First-principles data

Zn2IrTi (space group #59) by r2SCAN => optical absorption per unit volume of a small spherical particle in water between 400 and 700 nm 12 μm²/μm³, optical absorption per unit volume of a small spherical particle in water between 700 and 1350 nm 3.4 μm²/μm³
C6H4CuN2O10 (space group #15) by r2SCAN+rVV10 => hole eff. mass (7° from bc-plane normal) 1.8 m0
Mg2Ag14Te9 (space group #2) by r2SCAN+rVV10 => calculated direct gap E_g^dir 0.25 eV, calculated band gap in the presence of spin-orbit coupling 0.09 eV
InIrBa (space group #14) by r2SCAN => V_zz(Ba) 4.25 ×10²¹ V/m², EFG asymmetry parameter η at the Ba site 0.91, unsigned quadrupole coupling constant (QCC) of Ba 24.3 MHz, frequency of the uppermost Ba NQR line 13.7 MHz, V_zz(In) -28.3 ×10²¹ V/m², EFG asymmetry parameter η at the In site 0.30
Al3AuIrNiZr3 (space group #174) by r2SCAN => zirconium 4d density of states at the Fermi energy per eV per zirconium atom 0.37, nickel 3d density of states at the Fermi energy per eV per nickel atom 0.18, iridium 5d density of states at the Fermi energy per eV per iridium atom 0.19, gold 5d density of states at the Fermi energy per eV per gold atom 0.072, aluminum 3p density of states at the Fermi energy per eV per aluminum atom 0.13
K3MgCO7P (space group #59) by r2SCAN => effective mass of holes in the a direction 4.8 m0, hole effective mass along [001] 6.9 m0, b-axis hole effective mass 20 m0
ordered Sr0.5Ca0.5NiAs (space group #164) by r2SCAN => DOS at E_F 0.67 per eV per atom
Co2NbB2 (space group #36) by r2SCAN => logarithmic volume derivative of the magnetic moment 10.9, B 274 GPa
V2Mn8Ba7O10F23 (space group #65) by r2SCAN+U => O 2p electron count per atom (filled states) 5.0, centre of gravity of the occupied O 2p states with respect to the Fermi energy -3.98 eV, F 2p electron count per atom (filled states) 5.7, centre of gravity of the occupied F 2p states with respect to the Fermi energy -5.06 eV
AlSbO4 (space group #30), antimony-121 Mössbauer spectra by r2SCAN => isomer shift (IS) at the Sb site relative to InSb 8.41 mm/s, Sb quadrupole coupling constant 5.38 mm/s, V_zz(Sb) -12.3 ×10²¹ V/m², EFG asymmetry parameter η at the Sb site 0.38
Rh3PdPt4 (space group I4/mmm) by r2SCAN => average QTAIM charge of Rh 0.22 e, average QTAIM charge of Pd 0.09 e, average QTAIM charge of Pt -0.19 e
Ga4RhSr (space group #51) by r2SCAN => mean interband ε″ (800–2500 nm) 21
Al3Au4CuSr2 (space group #115) by r2SCAN => C11 115 GPa, C12 51.3 GPa, C13 76.8 GPa, C33 98.7 GPa, C44 23.8 GPa, C66 14.7 GPa
Mg3P2 (space group #137) by r2SCAN => electron effective mass 0.35 m0
LaNaSe4 (space group #125) by r2SCAN+rVV10 => heat of formation -1.35 eV per atom
MnZr5Sb2 (space group #140) by r2SCAN => V_zz(Mn) 0.89 ×10²¹ V/m², EFG asymmetry parameter η at the Mn site 0.00, unsigned quadrupole coupling constant (QCC) of Mn 7.12 MHz, frequency of the uppermost Mn NQR line 2.14 MHz, V_zz(Sb) 11.7 ×10²¹ V/m², EFG asymmetry parameter η at the Sb site 0.97
ThIrSb (space group F-43m) by r2SCAN+rVV10 => heat of formation -1.02 eV per atom
LiNH2SO3 (space group #29) by r2SCAN shifted to the HSE06 gap => direct absorption onset at α = 1 μm⁻¹ 8.03 eV, calculated absorption onset energy minus bandgap 0.57 eV, direct absorption onset at α = 10 μm⁻¹ 9.36 eV, α_dir(589 nm) 0.00 per μm, ideal solar cell efficiency for a 0.5 μm thick absorber with direct absorption only 0.0 %
Ba2IrGa2 (space group R-3m) by r2SCAN+rVV10 => bare plasma frequency ω_pl 3.00 eV, square root of the mean-square Fermi velocity 3.88 ×10⁵ m/s, product of resistivity and mean free path 24.2 ×10⁻¹⁶ Ω m², ħω_p,min 1.02 eV, largest principal plasma frequency 3.61 eV, best-axis ρλ 17.3 ×10⁻¹⁶ Ω m²
CuY3 (space group #71) by r2SCAN => bare plasma frequency ω_pl 3.05 eV, square root of the mean-square Fermi velocity 3.30 ×10⁵ m/s, product of resistivity and mean free path 18.8 ×10⁻¹⁶ Ω m², ħω_p,min 2.43 eV, largest principal plasma frequency 3.43 eV, best-axis ρλ 15.9 ×10⁻¹⁶ Ω m²
AgCa2Ge2Si (space group #69) by r2SCAN (remark: metallic, and in good metals electrons carry most of the heat) => Pugh's ratio B/G 1.49, longitudinal speed of sound 5.11 km/s, shear wave velocity 3.04 km/s, average sound speed v_avg 3.37 km/s, θ_D 356 K, theoretical minimum κ_L 0.79 W/(m K)
CuMg4Sc5 (space group #123) by r2SCAN => Sc 3d electron count per atom (filled states) 2.1, centre of gravity of the occupied Sc 3d states with respect to the Fermi energy -1.09 eV, Cu 3d electron count per atom (filled states) 9.7, centre of gravity of the occupied Cu 3d states with respect to the Fermi energy -3.27 eV
Ga2Rh5Ca2Si (space group #127) by r2SCAN => optical absorption per unit volume of a small spherical particle in water between 400 and 700 nm 18 μm²/μm³, optical absorption per unit volume of a small spherical particle in water between 700 and 1350 nm 6.4 μm²/μm³
LiSr2Al(CN2)4 (space group C2/c) by r2SCAN => energy above hull (E_hull) 7 meV atom⁻¹, cohesive energy per atom 5.66 eV per atom, ρ 2.70 g/cm^3
Ga4AuIr3Ca2 (space group #115) by r2SCAN => (ρλ)_max (worst transport axis) 23.6 ×10⁻¹⁶ Ω m²
FeRh4IrPt2 (space group P2/m) by r2SCAN => Fe spin moment magnitude (with SOC) 3.31 Bohr magnetons
Sn5Se4S (space group I4/mmm) by r2SCAN+rVV10 => reflectance at 450 nm 68 %, reflectance at 550 nm 62 %, reflectance at 633 nm 60 %, reflectance at 650 nm 60 %
MoTa3S6 (space group #182) by r2SCAN => tantalum 5d density of states at the Fermi energy per eV per tantalum atom 0.080, molybdenum 4d density of states at the Fermi energy per eV per molybdenum atom 0.56, sulfur 3p density of states at the Fermi energy per eV per sulfur atom 0.021
Hf (space group #194) by r2SCAN => rigidity modulus 54.9 GPa, modulus of elasticity in tension 140 GPa, ν 0.28, ρ 13.2 g/cm^3, B 106 GPa, universal elastic anisotropy index 0.10; vs experiment: Hf (hcp, P63/mmc): shear modulus = 56 GPa, Young's modulus = 141 GPa, Poisson's ratio = 0.289, bulk modulus = 108 GPa; Hf (α, hexagonal, P63/mmc): density = 13.31 g/cm³ (293 K)
Ni5LaSi2 (space group #71) by r2SCAN => C11 210 GPa, C12 100 GPa, C13 107 GPa, C22 300 GPa, C23 68.7 GPa, C33 245 GPa
Cr2Sr3O8 (space group #5) by r2SCAN+U => depth of the opposite-spin VBM below the overall VBM 2.29 eV, fully spin-polarised energy range at the bottom of the conduction band 0.88 eV
C10H14B2Cl4MnN2O4 (space group #2) by r2SCAN+rVV10 => average QTAIM charge of Cl -0.75 e